Calculated properties

DFT-r2SCAN gives trigonal Au4 C3 Ta5 [P3̄m1] a density of 16.32 g/cm³, an energy above competing phases of 23 meV/atom, a cohesive energy of 6.81 eV/atom and a states at Fermi level of 0.53 per eV per atom.

r2SCAN+rVV10 gives half-Heusler LiMgAs a density of 3.03 g/cm³, an energy above competing phases of -90 meV/atom and a cohesive energy of 3.05 eV/atom.

DFT-r2SCAN predicts that monoclinic Al1 Hg2 Na1 O4 [P2/c] has a density of 6.77 g/cm³ and a cohesive energy of 3.65 eV/atom.

r2SCAN+rVV10 predicts that monoclinic Bi2 Mo1 O9 Ti1 Zn1 [Cm] has a density of 7.40 g/cm³, an energy above competing phases of 131 meV/atom and a cohesive energy of 5.09 eV/atom.

DFT-r2SCAN gives BaSr2As2 [P-3m1] a density of 4.21 g/cm³, an energy above competing phases of -8 meV/atom and a cohesive energy of 3.63 eV/atom.

DFT-r2SCAN gives tetragonal Cu1 Mn3 [P4/nmm] a density of 6.80 g/cm³, an energy above competing phases of 67 meV/atom, a cohesive energy of 3.42 eV/atom and a states at Fermi level of 0.63 per eV per atom.

r2SCAN+rVV10 predicts that orthorhombic C1 Ca4 N4 [Pnma] has a density of 2.77 g/cm³, an energy above competing phases of 36 meV/atom and a cohesive energy of 4.99 eV/atom.

r2SCAN+rVV10 predicts that monoclinic Cd3 K2 Te4 [Pm] has a density of 4.92 g/cm³, an energy above competing phases of 0 meV/atom and a cohesive energy of 2.56 eV/atom. When Cd3 K2 Te4 (orthorhombic) is measured, the density is 4.93 g/cm³ (193 K, calculated from X-ray cell).

DFT-r2SCAN gives Hf6C2N5 [R-3m] (no spin) a density of 12.27 g/cm³, a cohesive energy of 7.58 eV/atom and a states at Fermi level of 0.101 per eV per atom.

DFT-r2SCAN gives monoclinic Nd8 O9 Se3 [P2₁/m] a density of 6.59 g/cm³ and an energy above competing phases of 43 meV/atom.

DFT-r2SCAN predicts that tetragonal K1 Ni10 Si5 [P4/m] has a density of 5.75 g/cm³, an energy above competing phases of 190 meV/atom, a cohesive energy of 4.73 eV/atom and a states at Fermi level of 0.38 per eV per atom.

DFT-r2SCAN gives Co2NiIr [Cmcm] a density of 13.05 g/cm³, an energy above competing phases of -17 meV/atom, a cohesive energy of 5.34 eV/atom and a states at Fermi level of 0.47 per eV per atom.

DFT-HSE06 gives monoclinic K2 La1 N1 O11 Th5 [Pm] a density of 7.97 g/cm³.

DFT-PBEsol gives tetragonal Ba2 Ni7 S2 Sb8 Sc8 [P4̄m2] a density of 6.23 g/cm³, an energy above competing phases of 28 meV/atom and a states at Fermi level of 0.10 per eV per atom.

DFT-r2SCAN gives Ti2TaW2C5 [P63/mmc] a density of 11.28 g/cm³, an energy above competing phases of 21 meV/atom, a cohesive energy of 7.75 eV/atom and a states at Fermi level of 0.27 per eV per atom.

DFT-PBEsol predicts that ScTiTaOs4Al [P4/mmm] has a density of 14.82 g/cm³, an energy above competing phases of 31 meV/atom and a states at Fermi level of 0.45 per eV per atom.

DFT-r2SCAN gives Na3AgY4CdF18 [P3] a density of 4.97 g/cm³, an energy above competing phases of 8 meV/atom and a cohesive energy of 5.14 eV/atom.

r2SCAN+rVV10 predicts that tetragonal In1 K1 Sb2 [P4₂/mnm] has a density of 4.53 g/cm³, an energy above competing phases of 44 meV/atom and a cohesive energy of 2.67 eV/atom.

DFT-r2SCAN predicts that Sc2Mg2Zr4Nb2Al9 [R-3m] has a density of 4.41 g/cm³, an energy above competing phases of 32 meV/atom, a cohesive energy of 4.62 eV/atom and a states at Fermi level of 0.45 per eV per atom.

DFT-PBEsol predicts that hexagonal Pd2 Sc1 [P6₂22] has a density of 8.84 g/cm³, an energy above competing phases of 46 meV/atom and a states at Fermi level of 0.46 per eV per atom.

DFT-r2SCAN predicts that tetragonal Au3 Ti4 W8 [I4mm] has a density of 15.46 g/cm³, an energy above competing phases of 28 meV/atom, a cohesive energy of 6.38 eV/atom and a states at Fermi level of 0.51 per eV per atom.

r2SCAN+rVV10 predicts that monoclinic Na3 Si1 Te3 [P2₁/c] has a density of 3.75 g/cm³, an energy above competing phases of 4 meV/atom and a cohesive energy of 3.05 eV/atom. As measured, Na3 Si1 Te3 (P21/c) has a density of 3.7 g/cm³ (K6Sn2Te6 type, direct density measurement).

r2SCAN+rVV10 predicts that monoclinic In2 Rb1 Te4 [C2/m] has a density of 5.28 g/cm³, an energy above competing phases of 47 meV/atom and a cohesive energy of 2.92 eV/atom.

r2SCAN+U predicts that rhombohedral Cu2 Ni3 O8 Te2 [R3̄m] has a density of 5.20 g/cm³ and an energy above competing phases of 181 meV/atom.